{"formula": "host Zr-O bond close to the interface of an amorphous ZrO2 film on amorphous Al2O3", "case": "1.3 Å into the amorphous ZrO2 from interface 1, total charge 0, reaction: Zr-O + H2 → Zr-H + H-O", "xc": "r2SCAN + transition-state theory with a kT/h prefactor", "remark": "one path at one site in one model; not checked against measurements", "base-10 logarithm of the zero-point-corrected forward rate in s⁻¹ at 125 °C": 9.4, "base-10 logarithm of the zero-point-corrected forward rate in s⁻¹ at 400 °C": 11.1, "log10 of the reverse-reaction rate per second with zero-point vibrational energy correction, 125 °C": 4.8, "log10 of the reverse-reaction rate per second with zero-point vibrational energy correction, 400 °C": 8.4}
{"formula": "HZO", "sg": "#7", "case": "O-site vacancy complexed with a W-on-Hf substitution (V_O–W_Hf), polar orthorhombic phase, Hf and Zr in alternate (001) planes, charge -1, spin 1/2, on the O site with 1 Hf and 2 Zr at a mean 2.11 Å, about C1 symmetry, nucleus: Zr with 6 O at 2.15 to 2.40 Å and 1 W at 2.81 Å, 2.81 Å from the atom with the most spin", "xc": "DFT-HSE06", "remark": "this charge is never the stable one; the ground state is unsure", "∫(ρ↑ − ρ↓) dV over the atom's Voronoi cell [electrons]": -0.043, "integrated s spin density inside the atomic PAW sphere [electrons]": -0.006, "atomic p spin population ρp (PAW sphere) [electrons]": -0.001, "d-projected spin magnetization within the atom's PAW sphere [electrons]": -0.028}
{"formula": "ZrO2(-111) (monoclinic, hydroxylated, bridging OH at 4.5 nm⁻²)", "case": "Si atom (bonded to 2 H and 2 N, and to O of the surface) of intact adsorbed SiH2(NHtBu)2, adsorption density 0.75 nm⁻²", "xc": "r2SCAN on r2SCAN+rVV10 geometries", "remark": "a bond of the surface opens", "net Bader charge of the silicon atom in the ground state [e]": 2.99, "atoms-in-molecules (AIM) charge on Si with the core vacancy present and its charge counted [e]": 2.62, "increase in the adsorbate's Bader electron population with the core hole (an overestimate of the charge transfer)": 0.33}
{"formula": "amorphous mixed oxide of indium, gallium and zinc in the atomic proportions 3:2:1", "case": "O atom (of a hydroxyl; neighbours Ga at 1.86 Å (which has 4 O), In at 2.19 Å (6 O); H at 0.995 Å; 1.0 Å from the defect) at interstitial H (charge +1; as a hydroxyl; nearest metals Ga at 2.5 Å, In at 2.7 Å, Zn at 2.8 Å, Ga at 3.1 Å and In at 3.1 Å), broadening of 1 eV, energy axis shifted so the ZnO peak matches experiment", "xc": "LAK with a full core hole on r2SCAN geometries", "remark": "not checked against measurements; a learned potential made the glass; includes a lasting rearrangement of the glass", "O K-edge absorption cross section at the 1st of 2 peaks [Mb]": 1.47, "cross section at the 2nd of 2 maxima in the O K-edge NEXAFS [Mb]": 0.75}